DFT results

monoclinic Ba2NdMoO6 in C2/m was studied in r2SCAN+U shifted to the HSE06 gap, where its static index of refraction (electronic only) equals 2.21, its ε_∞ equals 4.87, its RI at 589 nm equals 2.28, its Δn(λ → ∞) equals 0.053, its Δn at 589 nm equals 0.055 and its direct optical absorption onset E_onset at 1 μm⁻¹ equals 3.06 eV. orthorhombic Cu2InVS4 in Ama2 was studied in r2SCAN shifted to the HSE06 gap, where its static index of refraction (electronic only) equals 2.73, its ε_∞ equals 7.45, its RI at 589 nm equals 3.31, its Δn(λ → ∞) equals 0.053, its Δn at 589 nm equals 0.030 and its direct optical absorption onset E_onset at 1 μm⁻¹ equals 2.15 eV. monoclinic Bi4Te3Se3 in Cm was studied in r2SCAN shifted to the HSE06 gap + SOC, where its static index of refraction (electronic only) equals 5.34, its ε_∞ equals 28.5, its RI at 589 nm equals 4.87, its Δn(λ → ∞) equals 0.861, its Δn at 589 nm equals 0.806 and its direct optical absorption onset E_onset at 1 μm⁻¹ equals 0.36 eV. Within r2SCAN+rVV10 shifted to the HSE06 gap, TlPbSCl in P3m1 is found to have a static index of refraction (electronic only) of 2.62, an ε_∞ of 6.84, a RI at 589 nm of 2.87, a Δn(λ → ∞) of 0.101, a Δn at 589 nm of 0.063 and a direct optical absorption onset E_onset at 1 μm⁻¹ of 1.80 eV. Within r2SCAN+rVV10 shifted to the HSE06 gap, trigonal BaInAs in P3m1 is found to have a static index of refraction (electronic only) of 3.77, an ε_∞ of 14.2, a RI at 589 nm of 3.71, a Δn(λ → ∞) of 0.172, a Δn at 589 nm of 0.599 and a direct optical absorption onset E_onset at 1 μm⁻¹ of 0.93 eV. Within r2SCAN shifted to the HSE06 gap, tetragonal TiSn2O4 in P42/mbc is found to have a static index of refraction (electronic only) of 2.45, an ε_∞ of 6.00, a RI at 589 nm of 2.69, a Δn(λ → ∞) of 0.039, a Δn at 589 nm of 0.027 and a direct optical absorption onset E_onset at 1 μm⁻¹ of 2.01 eV. Within r2SCAN shifted to the HSE06 gap, orthorhombic LiTaO3 in Pnma is found to have a static index of refraction (electronic only) of 2.09, an ε_∞ of 4.36, a RI at 589 nm of 2.13, a Δn(λ → ∞) of 0.263, a Δn at 589 nm of 0.287 and an Abbe number V_d of 34. Experimentally, LiTaO3 (R3c) has a refractive index of 2.176 (single crystal, n0), an electronic permittivity of 4.497 (single crystal, in the basal plane, 300 K, polarized infrared reflectivity) and a size of the birefringence of 0.002 (stoichiometric composition). monoclinic TlCuCrCl6 in C2 was studied in r2SCAN+U+rVV10 shifted to the HSE06 gap, where its static index of refraction (electronic only) equals 1.98, its ε_∞ equals 3.90, its RI at 589 nm equals 2.13, its Δn(λ → ∞) equals 0.113, its Δn at 589 nm equals 0.213 and its direct optical absorption onset E_onset at 1 μm⁻¹ equals 2.32 eV. monoclinic Sr2Cu2ThSe5 in C2/m was studied in r2SCAN+rVV10 shifted to the HSE06 gap, where its static index of refraction (electronic only) equals 2.67, its ε_∞ equals 7.12, its RI at 589 nm equals 2.90, its Δn(λ → ∞) equals 0.135, its Δn at 589 nm equals 0.144 and its direct optical absorption onset E_onset at 1 μm⁻¹ equals 1.53 eV. rhombohedral LaCu3S3 in R-3 was studied in r2SCAN shifted to the HSE06 gap, where its static index of refraction (electronic only) equals 2.84, its ε_∞ equals 8.06, its RI at 589 nm equals 3.24, its Δn(λ → ∞) equals 0.165, its Δn at 589 nm equals 0.301 and its direct optical absorption onset E_onset at 1 μm⁻¹ equals 2.49 eV. monoclinic Cs2Ag2US4 in C2/m was studied in r2SCAN+rVV10 shifted to the HSE06 gap, where its static index of refraction (electronic only) equals 2.26, its ε_∞ equals 5.10, its RI at 589 nm equals 2.39, its Δn(λ → ∞) equals 0.160, its Δn at 589 nm equals 0.231 and its direct optical absorption onset E_onset at 1 μm⁻¹ equals 2.53 eV. tetragonal Al2SbP in I-42d was studied in r2SCAN+rVV10 shifted to the HSE06 gap, where its static index of refraction (electronic only) equals 2.98, its ε_∞ equals 8.85, its RI at 589 nm equals 3.30, its Δn(λ → ∞) equals 0.016, its Δn at 589 nm equals 0.022 and its direct optical absorption onset E_onset at 1 μm⁻¹ equals 2.83 eV.